LaY5C3Se3 (space group Cm, monoclinic) was studied in r2SCAN, where its ρ equals 5.642 g/cc, its average nearest-neighbor distance equals 2.628 Å, its lattice parameter a equals 6.614 Å, its b equals 11.45 Å, its unit-cell edge length c equals 7.011 Å and its angle β between the conventional lattice vectors a and c equals 108.3 °.
A neutral Ti vacancy in Hf5ZrTi2N4 (space group P1, triclinic) (36-atom supercell, referenced to the pure elements) was studied in vdW-DF3-opt1 (remark: doubtful: it includes the strain energy of another functional's geometry), where its E_form equals 3.91 eV.
Within EAM (force field), TaAuAg (space group P4/nmm, tetragonal) is found to have a minimum optical phonon frequency ω_min at the Γ point (imaginary modes negative) of 38.70 cm⁻¹.
Au3Zn (space group P-6m2, hexagonal) was studied in LDA (remark: doubtful: it includes the strain energy of another functional's geometry), where its E_f equals -0.07 eV/atom.
Within HSE06, the (010) surface of TeSe (space group P212121) (9.9 Å film) (remark: doubtful: it includes the strain energy of another functional's geometry) is found to have a specific surface energy of 0.11 J/m^2.
UAsTe(100) (space group P4/nmm, tetragonal) (6.1-Å-thick slab) was studied in SCAN+rVV10, where its magnetic moment per atom equals 0.78 μ_B/atom.
Within HSE06, In2Ga2AsSb3(11-20) (space group P3m1, trigonal) (4.4-Å-thick slab) is found to have a computed E_gap of 2.06 eV.
Within r2SCAN, Tl2InWO3F3 (space group R3, rhombohedral) (remark: doubtful) is found to have a hole effective mass mh* harmonically averaged over directions of 2.009 mₑ.
rhombohedral Ni3C was studied in HSE06, where its computed E_gap equals 0.00 eV.
Within BEEF-vdW, neutral interstitial Se in ZrSe2Br2 (space group C2/m, monoclinic) (30-atom supercell, referenced to the pure elements) is found to have an E_form of 1.02 eV.
Within r2SCANh, NaCuZrTe3 (space group Pnma, orthorhombic) is found to have a computed largest Eg near the Fermi energy of 0.703 eV and a computed energy of the lowest unoccupied state relative to the highest occupied state of 0.703 eV.
Within HSE06, a sheet of PtNb2Te6 (space group C2/m) (1 layer) is found to have a WF of 4.83 eV.
Within PBEsol, a neutral Hf vacancy in Hf2ZrTiO8 (space group C2/m, monoclinic) (calculated in a cell of 36 atoms) is found to have a mean radial shift ⟨Δr⟩ of the defect's first neighbours (negative if inward) of 0.185 Å and a maximum atomic displacement in the host lattice of 0.617 Å.
Within r2SCAN, a neutral Fe antisite on the S site in α-FeSO4 (36-atom supercell, referenced to the pure elements) is found to have an E_form of 1.56 eV.
Within PBEsol, RuRhPtAl3(010) (space group Amm2, orthorhombic) (6.2-Å-thick slab) is found to have a specific surface energy of 2.22 J/m^2.
Within r2SCAN, TiNbAu (space group P4/nmm, tetragonal) is found to have a mean atomic volume of 17.2 Å³/atom.
A sheet of Pd2Se3 (space group Cmcm) (1 layer) was studied in HSE06+D3, where its average nearest-neighbor distance equals 2.413 Å, its thickness between the outermost atoms equals 3.800 Å, its lattice parameter a equals 5.895 Å and its b equals 6.023 Å.
Within MACE-MPA-0 (machine-learned potential), InAl3As2Sb2(11-20) (space group P3m1, trigonal) (8.5-Å-thick slab) is found to have a specific surface energy of 0.35 J/m^2.
Within PBEsol, the (100) surface of TaRuCo2 (space group I4/mmm) (9.2 Å film) is found to have a specific surface energy of 3.27 J/m^2.
A neutral Al vacancy in AuCu2AlS4 (space group I-42m, tetragonal) (32-atom supercell, referenced to the pure elements) was studied in PBEsol, where its E_form equals 4.19 eV.
A neutral Cu interstitial in AgCu8Se6 (space group R-3) (30-atom cell, from the pure elements) was studied in rMS-RPBEl (remark: doubtful: it includes the strain energy of another functional's geometry), where its E_form equals 0.44 eV.
Within HSE12, Mn3ZnC2 (space group P63/mmc, hexagonal) is found to have an average DOS within approximately ±0.4 eV of the Fermi level of 0.237 states/eV per atom, a spin polarization P close to the Fermi level of -1.50 % and a highest spin moment of any atom of 3.000 μ_B.
Sc incorporated on the Sr sublattice in tetragonal double perovskite Sr2ZnWO6 (substitution level 1/6) was studied in HISS, where its computed energy of the lowest unoccupied state relative to the highest occupied state equals 0.000 eV, its net magnetic moment of the simulation cell (spin only) equals 1 μ_B and its highest spin moment of any atom equals 0.240 μ_B.
Within HSE06, MgSc2Pd3(110) (space group P4/mmm, tetragonal) (9.3-Å-thick slab) is found to have a computed E_gap of 0.00 eV.
Within HSE06, Co3RhAs4P4 (space group P1, triclinic) is found to have a photon energy at which the absorption coefficient reaches 10 μm⁻¹ of 1.545 eV, a R at 589 nm of 44.41 %, a refractive index at 589 nm of 4.676, an Im(ñ) at 589 nm of 1.194, a refractive index at 193 nm of 1.885 and an Im(ñ) at 193 nm of 2.645.
Ni incorporated on the Si sublattice in Hf3Si2 (space group P4/mbm, tetragonal) (substitution level 1/12) was studied in SevenNet-0 (machine-learned potential), where its ΔE_sub equals 1.16 eV.
Within PBEsol, a film with its surfaces parallel to the (100) planes of YNi2Sb2 (approximately 9 Å thick, indexed in the ordered unit cell, with Pd on the outermost Ni sites) is found to have an average DOS within approximately ±0.2 eV of the Fermi level of 0.600 states/eV per atom.
Within r2SCAN, CaPtH4 (space group Immm, orthorhombic) is found to have a mean atomic volume of 10.8 Å³/atom.
Within r2SCAN, Br substituting for S (site 2 of 4) in Y5S7 (space group C2/m) (1 in 21) is found to have a ΔE_sub of 1.12 eV.
Hf8In3GaC4 (space group Imm2, orthorhombic) was studied in PET-OMat-S (machine-learned potential), where its G_VRH equals 86.91 GPa, its aggregate Young's modulus Y (VRH) equals 213.1 GPa, its largest normal-mode wavenumber at the simulation cell's Brillouin-zone center equals 616.1 cm⁻¹, its alloy formation enthalpy from the P63/mmc parent compounds Hf2GaC and Hf2InC equals 6.102 meV/atom, its isotropic Poisson ratio (VRH) equals 0.226 and its longitudinal sound velocity vl (polycrystalline) equals 4.675 km/s.
Within PBEsol, Li4BaBi2(11-20) (space group R-3m, rhombohedral) (12.1-Å-thick slab) is found to have an electron affinity (EA) of 3.20 eV.
KClF2(11-20) (space group R-3m, rhombohedral) (6.5-Å-thick slab) was studied in HSE06, where its specific surface energy equals 0.16 J/m^2.